Simulation summary

Within DFT-r2SCAN, the 121Sb Mössbauer resonance in Y6SbAs3P2 (space group C2/m, #12) is found to have an antimony isomer shift referenced to InSb of 1.37 mm/s, a Mössbauer quadrupole coupling of antimony of 0.45 mm/s, a principal component of the electric field gradient at the antimony site of -1.02 ×10²¹ V/m² and an asymmetry parameter of the electric field gradient at Sb of 0.76.